We ran rev-vdW-DF2//r²SCAN+rVV10 on the etch step (*O)Si(CH3)3 + HF(g) + H2O(g) → *OH + H2O(g) + SiF(CH3)3(g) (HF breaking the last Si-O back bond, with H2O as the proton's relay) on α-cristobalite SiO₂(101) slab terminated by 4.9 single Si–OH groups per nm² of surface (lateral cell size: 1.63 nm²) (remark: not checked against measurements) and found that its coadsorption energy E_coads of both reactant molecules (negative = bound) is -1.38 eV, its net energy change from isolated reactants to isolated products is -0.13 eV, its reaction energy from separated reactants to adsorbed products is -1.22 eV and its energy cost of releasing both volatile products from the surface into the gas phase is 1.09 eV. When the reaction N-GaEt2* + NH3 + NH3 → N-GaEt(NH2)* + C2H6 + NH3 (co-reactant's ligand exchange; following N-H* + GaEt3 → N-GaEt2* + C2H6; the grafted Ga is bonded to one N and one NH2 of the surface) on β-Si3N4(0001) with 6.0 NH2 and 6.0 NH per nm² (1.50 nm² cell) is calculated with RPBE//r²SCAN+rVV10 (remark: not checked against measurements), the coadsorption energy of the two molecules before reaction (negative when bound) is -0.10 eV, the energy of reaction ΔEr at the most favourable site studied (reactants and products both separated) is -1.01 eV and the reaction energy from isolated reactants to adsorbed products (before desorption) is -0.84 eV.